First-principles data

formula  space group  system  method  remark  result
double perovskite strontium aluminum tantalate  Fm-3m  calcium replacing strontium (Ca_Sr), 1/8 substitution  HSE06 hybrid DFT  -  ΔE_sub 0.3 eV
Cs2PdH4(100) surface  P42/mnm  9.2 Å thick film  DFT (PBEsol)  -  electron affinity χ 1.4 eV
YNb2Ge2  Fmmm  -  r2SCAN meta-GGA  -  electronic DOS in a window of about ±0.4 eV centered on the Fermi energy 0.307 states/eV per atom
Li2NiO3(010) surface  C2/m  8.4 Å thick film  DFT (PBEsol)  -  largest local magnetic moment (spin contribution) 0.941 Bohr magnetons
VWMo2Si8(010) surface  Cmm2  11.7 Å thick film  HISS+SOC  doubtful: it includes the strain energy of another functional's geometry  surface energy 2.8 J/m²
Ga2AlP3(100) surface  C2  5.8 Å thick film  HSE06@PBE  -  electron affinity χ 4.7 eV
ZrWMoS6  Cm  two-dimensional crystal, 1L  DFT-LDA  -  electron affinity χ 6.1 eV
Sc2VNi9  P4/mmm  Zr substituting for V, 1 in 4  DFT (PBEsol)  -  ΔE_sub -0.5 eV
H-type La2Si2O7  P-1  Lu substituting for La (site 1 of 4), 1 in 8  DFT (PBEsol)  -  ΔE_sub 0.8 eV
MgSc3Zn  Cmcm  -  HSE06 hybrid DFT  doubtful: it includes the strain energy of another functional's geometry  E_f -0.1 eV/atom
AgInBi  F-43m  -  PET-OMAD-S (machine-learned potential)  without LO-TO splitting  highest Γ-point phonon frequency 109 cm⁻¹
Au3Cu  I4/mmm  -  LDA (VWN)  doubtful  electronic DOS in a window of about ±0.2 eV centered on the Fermi energy 0.259 states/eV per atom
Ru6CoAg  P4/mmm  neutral silver on the cobalt site (Ag_Co), 32-atom host supercell, chemical potentials taken from the elemental phases  HSE06 hybrid DFT  doubtful: it includes the strain energy of another functional's geometry  defect formation enthalpy ΔH_f 1.5 eV
Sr2La6LiMg3  I4mm  -  DFT (PBEsol)  -  theoretical bandgap energy 0.0 eV
Cs2UI6(10-10) surface  P-3m1  7.1 Å thick film  PET-OMat-S (machine-learned potential)  -  surface energy 0.0 J/m²
Y2Nb3C4  C2/m  -  PET-OMAD-S (machine-learned potential)  -  bulk elastic modulus 159 GPa
Rb2ZrBr6  -  (111)-oriented slab, thickness ≈ 12 Å, indices referred to the ordered cell, Tl substituted for the outermost Rb  HSE06 hybrid DFT  -  electron affinity χ 3.7 eV
Ta4N5  I4/m  antimony replacing tantalum (Sb_Ta), with 6.25% antimony  HSE06 hybrid DFT  doubtful: the cell isn't fully relaxed  electronic DOS in a window of about ±0.4 eV centered on the Fermi energy 0.141 states/eV per atom
FePdNi4(100) surface  C2/m  11.3 Å thick film  HSE06 hybrid DFT  -  theoretical bandgap energy 0.0 eV
Co2Pt  I4/mmm  (110) surface, 7.4 Å film  HISS  doubtful: it includes the strain energy of another functional's geometry  surface energy 1.5 J/m²
PtAg3  Pm-3m  -  r2SCAN meta-GGA  doubtful  electronic DOS in a window of about ±0.4 eV centered on the Fermi energy 0.255 states/eV per atom
InSb2Te4  -  neutral In vacancy in a sheet, 28-atom cell  r2SCAN meta-GGA  -  vacuum work function 4.5 eV
hexagonal lutetium(III) hydride  -  hafnium replacing lutetium (Hf_Lu), 1/6 substitution  BEEF-vdW  -  theoretical ε(lowest unoccupied) − ε(highest occupied) 0.000 eV
Fe5Pt3Pd2  P4/mmm  (110) surface, 7.6 Å film  r2SCAN meta-GGA  -  electronic DOS in a window of about ±0.2 eV centered on the Fermi energy 0.727 states/eV per atom; degree of spin polarisation around E_F -66.25 %; largest local magnetic moment (spin contribution) 3.486 Bohr magnetons
NiCu  -  (001) film, about 12 Å thick, with Ag for the outermost Cu  DFT (PBEsol)  -  total magnetic moment per atom 0.1 Bohr magnetons per atom
AlB2P2As  C2  (100) surface, 5.1 Å film  r2SCAN meta-GGA  -  theoretical min. direct gap 0.301 eV
CaMgBi(100) surface  I4/mmm  4.5 Å thick film  DFT-LDA  -  ionization potential (IP) 3.1 eV
rock-salt molybdenum monocarbide  -  -  DFT-LDA  -  volume 10 A^3/atom
BaSr2Cu  R3m  neutral copper vacancy (V_Cu), 28-site supercell  SOGGA11  -  electronic DOS in a window of about ±0.4 eV centered on the Fermi energy 1.154 states/eV per atom
Rb3TaSe2Po2(110) surface  Fmm2  21.2 Å thick film  HSE12  doubtful: it includes the strain energy of another functional's geometry  surface energy 0.1 J/m²
Ti2Ta2C3(001) surface  C2/m  15.5 Å thick film  PET-OMAD-S (machine-learned potential)  -  surface energy 2.2 J/m²
AsP  R-3m  two-dimensional crystal, 2-layer  rVV10  -  cleavage energy 0.5 J/m²